First-principles data

Sr3Al2O6 [I4/mmm], (001) surface, ending in O over Sr by r2SCAN → surface relaxation Δz of the outer O atoms (relative to the slab center, outward positive) -0.01 Å
ZnSb2F12 (zinc hexafluoroantimonate) [P-1], (011) facet, F termination above F and F, from the bulk band edges by HSE06 → electron affinity χ 5.94 eV
monoclinic Bi2Te4O11, vacancy on the Bi sublattice (VBi), 4e (0.14, 0.12, 0.08), under optimal growth conditions for forming this defect by r2SCAN with HSE06 band edges → defect formation energy of the +3 charge state for EF at the valence band edge 1.94 eV, defect formation energy of the +2 charge state for EF at the valence band edge 1.57 eV, defect formation energy of the +1 charge state for EF at the valence band edge 2.44 eV, defect formation energy of the 0 charge state for EF at the valence band edge 3.88 eV, defect formation energy of the -1 charge state for EF at the valence band edge 4.81 eV, defect formation energy of the -2 charge state for EF at the valence band edge 6.62 eV
KSb [P21/c], H in an interstitial position (H_{i}) by r2SCAN+rVV10 with HSE06 band edges → (-/+) thermodynamic transition level above the valence band edge 0.72 eV, (-/+) thermodynamic transition level below the conduction band edge 0.51 eV
ScBiS3 [P21/m], (10-2) facet, S termination above ScS by r2SCAN+rVV10 → direction-averaged surface stress (tensile positive) 0.7 N/m
GaN (gallium mononitride), substitutional Cd impurity at the Ga site (CdGa), at the allowed chemical potentials that minimize its formation energy by r2SCAN with HSE06 band edges → formation energy for EF in the middle of the band gap 3.15 eV
Ni2Ca3O7 [Cmc21], (110) facet, O (out of CaO) termination above Ca (out of CaO) and O by r2SCAN → surface relaxation Δz of the outer O atoms (relative to the slab center, outward positive) -0.12 Å
Y3In5 [Cmcm], (110) surface, ending in In over Y by r2SCAN → direction-averaged surface stress (tensile positive) 1.2 N/m
PdSeO4 (palladium(II) selenate) [C2/c], substitutional Cl impurity at the O site (ClO), 8f position, fractional coordinates 0.02, 0.23, 0.08, with the compound's decomposition products as reservoirs by r2SCAN with HSE06 band edges → defect formation energy of the +1 charge state for EF at the valence band edge 1.31 eV, defect formation energy of the 0 charge state for EF at the valence band edge 2.08 eV, defect formation energy of the -1 charge state for EF at the valence band edge 3.68 eV
VHfTe4 [P2/m] by r2SCAN+rVV10 → net magnetic moment μ 0.25 μB per atom
Hf3O3N2 [Cm], C on O's site, site 2a at 0.17 0 0.87 by r2SCAN with HSE06 band edges (remark: further charges may be stable) → (3+/4+) thermodynamic transition level above the valence band edge 0.85 eV, (3+/4+) thermodynamic transition level below the conduction band edge 3.58 eV, (2+/3+) thermodynamic transition level above the valence band edge 0.99 eV, (2+/3+) thermodynamic transition level below the conduction band edge 3.44 eV, (2-/2+) thermodynamic transition level above the valence band edge 1.68 eV, (2-/2+) thermodynamic transition level below the conduction band edge 2.75 eV
HfBaSi3O9 [P-6c2], substitutional F impurity at the O site (FO), crystallographic site 12l, frac. coords. 0.09 0.41 0.12, growth regime where the defect forms most easily by r2SCAN with HSE06 band edges → formation energy for EF in the middle of the band gap 0.19 eV